Simulation summary

According to PBE, InGaNSb (R3m) has a cell volume per atom of 22.5 Å³ per atom.